Q: What does harmonic transition-state theory on r2SCAN+rVV10//rev-vdW-DF2 give for loss of C$_{2}$H$_{5}$ from adsorbed Al(C$_{2}$H$_{5}$)$_{3}$, giving Al(C$_{2}$H$_{5}$)$_{2}$* and C$_{2}$H$_{5}$*, on Al-terminated Al$_{3}$Ti(110) already carrying 5.0 C$_{2}$H$_{5}$ per nm² (periodic surface cell of 1.4 square nanometres) (remark: the same calculation in rev-vdW-DF2 missed its lab check on clean surfaces' barriers; the layer rearranges into a higher form than its reference, and a lower one may exist; may be too fast, as any rise to the separated fragments isn't counted; further bonds break past the saddle)?
A: The log₁₀ of the reaction probability per gas-surface collision at 300 °C, without blocking by the layer is -12.3.

Q: What does PBEsol ΔSCF on r2SCAN geometries give for a substitutional Al impurity at the B site paired with a N-on-B antisite defect in hexagonal boron nitride (at the measured lattice, charge +2, atom: B with 3 N at 1.41 to 1.51 Å, 2.5 Å from the defect) (remark: such values missed their lab check, which had only other elements)?
A: The B 1s core-electron binding energy shift (ΔCEBE) relative to the pristine lattice is 2.40 eV.

Task: estimate the r2SCAN with half a core hole result for the mean spectrum of 64 random O atoms in amorphous Ga$_{2}$O$_{3}$ (1 eV-broadened spectrum of the pristine material, energy-calibrated to the exp. ZnO peak) (remark: such values missed their lab check; a learned potential made the glass).
Answer: O K-edge absorption threshold (taken at a cross-section of 0.25 Mb) 532.87 eV, spectral centroid E$_{c}$ of the oxygen K-edge absorption in the range 528 to 548 eV 539.43 eV, O K-edge NEXAFS peak position (1st of 2) 535.1 eV and O K-edge absorption peak energy (2nd of 2 peaks) 538.6 eV

Task: estimate the GGA-PBEsol result for wurtzite AlN with 12.5% B and 12.5% La on the cation sublattice (zero stress, one Al$_{36}$B$_{6}$La$_{6}$N$_{48}$ SQS supercell, coherent switching path through the planar layered-hexagonal structure) (remark: not checked against measurements).
Answer: ΔE$_{sw}$ (switching barrier) 247.3 meV per formula unit, relative energy of the reversed state (initial state = 0, dopants not redistributed) -24.4 meV per formula unit and ferroelectric polarization P$_{s}$ along c, half of the total reversal 2P_s 128.1 μC cm⁻²

Q: What does RPBE give for a near-interface Ga dangling bond backed by three N, SiO$_{2}$ on the polar faces of GaN (0.7 Å into the GaN from interface 1, the Ga face, (0001), of GaN against SiO2, total charge 0, reaction: Ga-Cl + H2O → Ga-OH + HCl) (remark: one path at one site in one model; not checked against measurements)?
A: The IS energy vs. isolated neutral passivated site + H$_{2}$O(g) is -0.35 eV, the transition-state energy E$_{TS}$ referenced to the isolated neutral passivated dangling bond and H$_{2}$O(g) is 1.62 eV and the energy of the final configuration relative to an isolated uncharged passivated centre and one H$_{2}$O molecule in vacuum is 1.30 eV.

Q: What does rev-vdW-DF2 give for dissociation of adsorbed CH$_{3}$I into CH$_{3}$* and I* on Al-terminated ZrAl$_{3}$(110) (D0₂₃ structure) (remark: this method missed its lab check)?
A: The E$_{a}$ from the adsorbed reactant is 0.46 eV and the energy of the activated complex relative to the reactant in the gas phase is -0.04 eV.

Q: What does HSE give for a substitutional Mg impurity at the Al site paired with a substitutional Zn impurity at the Al site in α-alumina (charge 0, spin 1, about C1 symmetry, nucleus: Zn with 6 O at 1.92 to 2.24 Å, part of the defect, 2.24 Å from the atom with the most spin) (remark: the sign means little, as η is near 1)?
A: The ⁶⁷Zn quadrupolar coupling constant C$_{Q}$ is -16.6 MHz and the EFG asymmetry parameter η is 0.97.

Task: estimate the HSE06 + transition-state theory with a kT/h prefactor result for an As dangling bond (back-bonded to two Ga) near the Al$_{2}$O$_{3}$/As-terminated GaAs(001) interface (0.7 Å into the GaAs from interface 1, the upper As-terminated (001) face of GaAs against Al2O3, total charge +1, reaction: As-H + H in a bond of the channel → bare As + H2) (remark: one path at one site in one model; the bonds that change differ from those named; more than one step, with one saddle converged; only one step of a longer route, starting from an intermediate; not checked against measurements).
Answer: log10 of the ZPE-corrected reverse rate constant in s⁻¹ at 125 °C -5.4 and log10 of the ZPE-corrected reverse rate constant in s⁻¹ at 400 °C 2.3

Q: What does harmonic transition-state theory on optB88-vdW//rev-vdW-DF2 give for the step HCOOH* → COOH* + H* on TMM-precovered Ru(10$\bar{1}$5) (2.2 TMM/nm²) (1.35 nm² cell, tmm: trimethylenemethane) (remark: the same calculation in rev-vdW-DF2 missed its lab check on clean surfaces' barriers; the layer rearranges into a lower form than its reference; the layer has a lower arrangement that the search missed; the barrier may be too high, as the path starts above the reactants' lowest state; counts from the reactant's rearranged layer; the top may be too high, as its layer is in a higher form than the reactant's; the search may have missed a lower arrangement of the layer)?
A: The base-10 logarithm of the per-site reverse rate constant in s⁻¹ at 300 °C and unit coverages is 3.0.

Task: estimate the r2SCAN+rVV10//rev-vdW-DF2 result for CH$_{3}$CH$_{2}$I* → CH$_{2}$CH$_{2}$I* + H* on Rh(111) precovered with 6.0 Cl/nm² (periodic surface cell of 1.01 square nanometres) (remark: not checked against measurements; the slab's lower magnetic state isn't used).
Answer: reaction energy with each species adsorbed separately 0.56 eV

Task: estimate the r2SCAN on HSE06 geometries result for a substitutional Ru impurity at the Ge site in argutite (germanium dioxide) (charge 0, spin 1, about D2h symmetry, nucleus: O with 2 Ge at 1.86 to 1.90 Å and 1 Ru at 1.95 Å, 1.95 Å from the atom with the most spin, mean of 4 alike) (remark: in a test radical the isotropic part was over 25% off the all-electron value).
Answer: isotropic ¹⁷O hyperfine constant A$_{iso}$ -5.82 MHz and uniaxial hyperfine constant b of the oxygen-17 nucleus (A∥ = a + 2b) -7.66 MHz

Q: What does r²SCAN give for a Zn atom (bonded to 4 O; 3.97 Å from the defect) at an O vacancy holding one H (charge +1; as H on metal; the missing O was bonded to 3 In; nearest metals In at 2.0 Å, In at 2.3 Å, In at 2.4 Å, In at 3.1 Å and In at 3.2 Å) in amorphous indium zinc oxide with an atomic In:Zn ratio of 2:1 (remark: such values missed their lab check; a learned potential made the glass; the structure isn't a minimum in HSE06)?
A: The ⁶⁷Zn NMR quadrupolar coupling parameter C_Q is -12.0 MHz and the EFG asymmetry parameter η is 0.47.

Q: What does RPBE on r2SCAN geometries give for a substitutional Cd impurity at the Ta site in ditantalum nitride [P$\bar{3}$1m] (remark: not checked against measurements)?
A: The heat of solution of cadmium (references: bulk Cd and bulk Ta) is 3.26 eV.

Q: What does harmonic transition-state theory on optB88-vdW//rev-vdW-DF2 give for the reaction Mo(PhMe)2* → Mo(PhMe)* + PhMe* on Mo(110) precovered with 9.1 NH per nm² (1.75 nm² cell) (remark: the same calculation in rev-vdW-DF2 missed its lab check on clean surfaces' barriers; the layer has a lower arrangement that the search missed; the path may rise further; only an estimate, as no saddle converged; may be too fast, as any rise to the separated fragments isn't counted)?
A: The log10(k$_{f}$/s⁻¹) at 200 °C is 5.9, the log10(k$_{f}$/s⁻¹) at 300 °C is 7.1 and the log10(k$_{f}$/s⁻¹) at 400 °C is 7.8.

Task: estimate the rev-vdW-DF2 result for Ir-substituted C54-TiSi$_{2}$(131) (one Ti site, 2.8 Å below the Si/Ti-terminated surface) (shortest axis a, longest axis c).
Answer: height of the iridium atom over the uppermost atoms of the pristine surface -3.04 Å, Ir displacement from the ideal lattice site 0.23 Å, distance from the iridium atom to its nearest silicon neighbor 2.49 Å, Bader charge on Ir -1.28 e and largest shift in a host atom's position 0.47 Å

Q: What does PBE0-D3(BJ)/SMD//B3LYP-D4 give for the aqueous GaCl$_{2}$(H$_{2}$O)-OGa(OH)$_{2}$(H$_{2}$O) + HF$_{2}$⁻ reaction (Ga–O cleavage, Ga$_{2}$O$_{3}$ cluster model) (3 additional explicit water molecules, 1 M etchant, alternative to the lowest pathway found, incoming group binds to the metal first) (remark: this method missed its lab check; the metal has fewer neighbors than in many solids, so may react far more easily than its film; the metal may hold too few waters; ωB97M-V's barriers on metals are below measured ones; forms with a further bridge, which can be much lower, were left out)?
A: The activation free energy at 25 °C (largest rise from the reactants or any earlier minimum) is 36.1 kJ mol⁻¹.

Q: What does LAK + Landauer transport give for hydrogen at a Σ5 (001) twist grain boundary in face-centered cubic iridium (interstitial solute, N/A = 2.71 nm⁻²) (remark: the same calculation in r2SCAN missed its lab check on pure metals' clean boundaries; may not be converged)?
A: The additional specific resistance due to the solute is 0.027 fΩ m², the specific resistance is 0.651 fΩ m², the average electron reflection coefficient is 56.5 % and the area-normalized Landauer conductance is 0.8675 ×10¹⁵ S/m².

Q: What does DD-PBE0 on HSE06 geometries give for a substitutional Mo impurity at the Ga site in wurtzite gallium nitride [P6$_{3}$mc] (charge +1, spin 1, about C3v symmetry, nucleus: Mo with 4 N at 1.97 to 2.02 Å, part of the defect and with the most spin) (remark: transition-metal guests' couplings missed their lab check; the orbital term is left out, and may be large)?
A: The isotropic ⁹⁵Mo hyperfine coupling a is 67.2 MHz and the anisotropic ⁹⁵Mo hyperfine constant b (A∥ = a + 2b) is -4.29 MHz.

Q: What does HSE give for an O vacancy with added S near the interface of amorphous Al2O3 on β-Ga2O3(-201) (1.1 Å into the amorphous Al2O3 from interface 1) (remark: one site in one model; the passivant doesn't stay bonded at the defect; includes a wider rearrangement of the stack; its depth differs with its charge; this method missed its lab check)?
A: The ε(+6/+4) − E$_{VBM}$(β-Ga$_{2}$O$_{3}$) is 1.86 eV.

Task: estimate the r2SCAN+rVV10 result for the reaction Si-Si + H2S → Si-SH + H-Si of one molecule with one Si-Si bond in amorphous SiC:H with a hydrogen content of 42 at.% (simulation cell Si$_{40}$C$_{44}$H$_{60}$) (at one 2.21 Å bond picked for a low transition state, with the attacked Si bonded to 1 H, 2 C and 1 Si, and the leaving Si to 3 C and 1 Si at angles of 88°, 100° and 115° to the bond, in the product) (remark: the glass is a bond-switching model; other bonds change too; the attacked bond doesn't fully break).
Answer: d(Si_attacked–Si_leaving) 2.63 Å, distance between the attacked Si and the S of the molecule 2.32 Å, separation between the incoming molecule's S and the transferred H 2.45 Å and distance between the leaving Si and the transferred H 1.52 Å

Task: estimate the ωB97M-V/SMD//B3LYP-D4 result for the aqueous ScF$_{2}$(H$_{2}$O)-OSc(OH)$_{2}$(H$_{2}$O) + OH⁻ reaction (Sc–O cleavage, Sc$_{2}$O$_{3}$ cluster model) (3 more waters included explicitly, 1 mol dm⁻³ etchant, proceeds by hydrolysis) (remark: this method missed its lab check; includes the metal's uptake of water; the metal may hold too few waters; forms with a further bridge, which can be much lower, were left out).
Answer: ΔG(TS) relative to separated reactants (Sc–O bond breaking, H transfer, 25 °C) -71.5 kJ mol⁻¹ and G$_{rel}$ of the product complex (25 °C, reference: infinitely separated reactants) -85.7 kJ mol⁻¹

Q: What does rev-vdW-DF2 give for the band of the skeletal bend at CH bonded to two C and Ir (mixed with the rock of CH2 bonded to two C; the highest in wavenumber of 4 such; one mode per cell) at the reacting site after the step O-H* + Ir(MeCp)(chd) → O-Ir(chd)* + MeCpH (chd = 1,3-cyclohexadiene) on alpha-cristobalite SiO$_{2}$ (101) surface carrying 4.9 × 10¹⁴ single silanols/cm² (slab model with a cell area of 1.6 nm²) (remark: not checked against measurements; the product may have lower forms)?
A: The I$_{IR}$ per cell (E ⊥ surface) is 0.0 km/mol.

Q: What does HISS give for oxygen vacancy (V_O) in amorphous indium gallium zinc oxide with In:Ga:Zn = 2:3:1 (realization no. 4 of the 174-atom cell, electron chemical potential at the CBM, atomic reference ½O$_{2}$) (remark: a learned potential made the glass; not checked against measurements)?
A: The E$_{form}$ (q = +2, most stable site) is 3.10 eV.

Q: What does r2SCAN molecular dynamics give for the recoil ejection of H3O from the surface of amorphous HfO2 with 6.7 OH per nm², then modified (added HCl: 6.7 per nm²) (kick along the outward normal to the group H3O as a whole, which has no covalent bonds to the surface and whose O lies 0.41 Å below the highest atom, 1.19 nm² cell at 0 K, one trajectory after a recoil of 3.361 eV, the departing fragment being the kicked atoms with any ligands that hung on them, less any that have broken away) (remark: may be off, as the trajectory didn't conserve energy well; a learned potential made the glass)?
A: The height gained by the departing fragment at t = 8.8 fs is 0.51 Å, the height gained by the departing fragment at t = 18.9 fs is 1.04 Å, the height gained by the departing fragment at t = 29.31 fs is 1.52 Å, the height gained by the departing fragment at t = 43.31 fs is 2.03 Å, the height gained by the departing fragment at t = 66.65 fs is 2.51 Å and the height gained by the departing fragment at t = 86.06 fs is 3.04 Å.

Q: What does a collision-limit estimate on r2SCAN-D4//PBE0-D3(BJ) give for the gas-phase reaction Pt(PF3)2 → Pt(PF3) + PF3 (remark: not checked against measurements)?
A: The upper-bound log10 k(p→∞) at 200 °C, with k in s⁻¹ is -3.9 and the upper-bound log10 k(p→∞) at 300 °C, with k in s⁻¹ is -0.1.

Q: What does PBEsol on rescaled r2SCAN geometries give for one additional C atom incorporated in an amorphous WN matrix (in one cell, at the highest saddle of the easiest endless path, with nearby atoms W 1.92, N 1.94, W 1.98, W 2.14 Å away, without zero-point energy) (remark: not checked against measurements; a cell of the glass isn't fully settled; the settled glass's own saddles weren't calculated, which makes the barrier unsure; a most stable site has a host atom moved to another place, and a lower one may have been missed; for H in metallic glasses such barriers are mostly above the measured ones; a learned potential made the glass)?
A: The diffusion activation energy is 3.22 eV.

Q: What does r2SCAN+rVV10//rev-vdW-DF2 give for solid Mg(C13H19N2)2 (C13H19N2 has SMILES CC(C)N=c1cccccc1[N-]C(C)C) (molecular solid, space group: P21/c, formula units per primitive cell: 4) (remark: the same calculation in rev-vdW-DF2 missed its lab check on differences between like compounds)?
A: The sublimation energy excluding zero-point and thermal contributions is 174.0 kJ mol⁻¹ and the enthalpy of sublimation at 298 K, estimated as the static sublimation energy minus 2RT is 169.0 kJ mol⁻¹.

Q: What does PBE0-D3(BJ)//ωB97X-D3(BJ) give for the gas-phase dissociative electron attachment e⁻ + SeH(NiPr2) → SeH⁻ + NiPr2 (remark: not checked against measurements)?
A: The thermochemical threshold E$_{th}$(0 K) is -0.20 eV.

Q: What does r²SCAN give for a Ga atom (bonded to 6 O; 3.92 Å from the defect) at interstitial H (charge +1; as a hydroxyl; nearest metals Ga at 2.3 Å, Ga at 2.8 Å, Ga at 2.9 Å, Zn at 2.9 Å and Ga at 3.1 Å) in amorphous gallium zinc oxide with an atomic Ga:Zn ratio of 5:1 (remark: such values missed their lab check; a learned potential made the glass)?
A: The ⁷¹Ga quadrupolar coupling constant C_Q is 4.9 MHz and the EFG asymmetry parameter η is 0.53.

Task: estimate the G0W0@ωB97X-D3(BJ)//ωB97X-D3(BJ) result for gaseous SbF2 (name: antimony difluoride) (remark: not checked against measurements).
Answer: ionization energy of occupied level 7, counted from the highest, degenerate levels grouped 15.4 eV, ionization energy of occupied level 8, counted from the highest, degenerate levels grouped 16.0 eV, ionization energy of occupied level 9, counted from the highest, degenerate levels grouped 18.8 eV, ionization energy of occupied level 10, counted from the highest, degenerate levels grouped 19.4 eV and ionization energy of occupied level 11, counted from the highest, degenerate levels grouped 36.0 eV

Q: What does r2SCAN+rVV10 give for a single P atom on a pristine freestanding 1H-MoS$_{2}$ monolayer (at the top of the permeation barrier)?
A: The ω$_{max}$ of the guest (harmonic, fixed sheet) is 557 1/cm, the 2nd highest guest harmonic frequency in the rigid-sheet approximation is 536 1/cm and the harmonic wavenumber ν̃ of the 3rd highest guest mode (rigid sheet) is 109 1/cm.

Q: What does PBEsol on r2SCAN geometries give for Bi at an Ta site in a-Ru$_{37}$Ta$_{37}$N$_{26}$ (avg. over sites) (remark: not checked against measurements; a learned potential made the glass; only 2 sites gave a value; sites were chosen for an easy hop of the host's atom)?
A: The vacancy exchange barrier with a neighboring Ta vacancy is 0.89 eV.